Within r2SCAN meta-GGA, Eu$_2$BN$_2$I (C2/m) is found to have a net moment of 2.33 μB per atom.
Ti$_5$CuP$_2$ (C2) was studied in r2SCAN meta-GGA (remark: the magnetic order is undecided), where its net moment equals 0.10 μB per atom.
Pa$_2$GeAs$_2$ (P4/nmm) was studied in r2SCAN meta-GGA, where its net moment equals 0.00 μB per atom.
tetrahedral LiFeO$_2$ was studied in r2SCAN meta-GGA, where its net moment equals 0.00 μB per atom.
ZnBe$_2$Cl$_6$ (Fdd2) was studied in GGA-PBE, where its net moment equals 0.00 μB per atom.
Within HSE06 hybrid DFT, KGa(SO$_4$)$_2$ (P$\bar{3}$) is found to have a net moment of 0.00 μB per atom.
TiVCo$_4$Ge$_2$ (P4/mmm) was studied in r2SCAN meta-GGA, where its net moment equals 0.62 μB per atom.
Within r2SCAN meta-GGA, NaLi2Ba3F9 (P63/mmc) is found to have a net moment of 0.00 μB per atom.
Within HSEsol, CsAgBr$_2$ (Cmcm) is found to have a net moment of 0.00 μB per atom.
NbCo3B4 (P63/m) was studied in GGA-PBE, where its net moment equals 0.08 μB per atom.
Within r2SCAN meta-GGA, Na$_3$Tl$_2$OsO$_6$ (C2/m) is found to have a net moment of 0.08 μB per atom.
Mn$_3$RhPd$_2$As$_3$ (Amm2) was studied in r2SCAN meta-GGA, where its net moment equals 1.33 μB per atom.
PtAsS (P2$_1$3) was studied in r2SCAN meta-GGA, where its net moment equals 0.00 μB per atom.
Within r2SCAN meta-GGA, LaHf$_2$Zn$_9$ (R$\bar{3}$m) is found to have a net moment of 0.15 μB per atom.
hR24-WB$_3$ was studied in r2SCAN meta-GGA, where its net moment equals 0.00 μB per atom.
Within GGA-PBE, Cs$_2$Mn$_3$Se$_4$ (Ibam) is found to have a net moment of 0.00 μB per atom.
Cs2MnSe2 (Ibam) was studied in r2SCAN meta-GGA, where its net moment equals 0.00 μB per atom.
Rb$_2$Sr$_2$Ir$_2$O$_9$ (P$\bar{6}$m2) was studied in r2SCAN meta-GGA (remark: the magnetic order is undecided), where its net moment equals 0.00 μB per atom.
Tl2Lu2SnS5 (R3m) was studied in r²SCAN+rVV10, where its net moment equals 0.00 μB per atom.
Within r2SCAN meta-GGA, BaBeSi$_2$O$_6$ (P2$_1$) is found to have a net moment of 0.00 μB per atom.
RaFeO$_3$ (P6$_3$mc) was studied in r²SCAN+U, where its net moment equals 0.00 μB per atom.
Within r²SCAN+D3, ZnSc2S4 (Fd-3m) is found to have a net moment of 0.00 μB per atom.
Within r²SCAN+U, Cr2NbVO8 (Imm2) is found to have a net moment of 0.50 μB per atom.
Within r²SCAN+rVV10, Ag$_4$V$_2$O$_7$ (R$\bar{3}$) is found to have a net moment of 0.00 μB per atom.